formula	case	theory	result
first transition state in the aqueous cleavage of the In-O bond of [In(OH)3-OSi(OH)3]⁻ (a cluster model of a silicate of In) by HCl	3 further explicit waters, etchant at 1 mol/L, its parts already together, a path on which the metal first binds the new group; at this point: In-Cl forms	B3LYP-D4/C-PCM	In-O distance (bond to the leaving group) 2.098 Å; magnitude of the imaginary frequency 64 cm-1; In-Cl distance (forming bond) 3.223 Å; angle between the forming bond and the bond to the leaving group 80 degrees
TS1 (In(OH)$_2$(H$_2$O)-OIn(OH)$_2$(H$_2$O) + HCl, In–O cleavage, In$_2$O$_3$ cluster model, aq.)	3 further explicit waters, etchant at 1 mol/L, its parts already together, a path on which the metal first binds the new group; at this point: In-Cl forms	B3LYP-D4/C-PCM	In-O distance (bond to the leaving group) 2.127 Å; magnitude of the imaginary frequency 68 cm-1; In-Cl distance (forming bond) 3.285 Å; angle between the forming bond and the bond to the leaving group 67 degrees
the third transition state in the aqueous cleavage of the In-O bond of In(OH)2(H2O)-OSi(OH)3 (a cluster model of a silicate of In) by F⁻	3 further explicit waters, etchant at 1 mol/L, a path on which the metal first binds the new group; at this point: In-O breaks	B3LYP-D4/C-PCM	In-O distance (bond to the leaving group) 3.089 Å; magnitude of the imaginary frequency 52 cm-1
second transition state in the aqueous cleavage of the In-O bond of In(OH)2(H2O)-OIn(OH)2(H2O) (a cluster model of In2O3) by HO2⁻ (keeping its O-O bond)	3 further explicit waters, etchant at 1 mol/L, a path on which the metal first binds the new group; at this point: 2 H transfers	B3LYP-D4/C-PCM	In-O distance (bond to the leaving group) 2.172 Å; magnitude of the imaginary frequency 1047 cm-1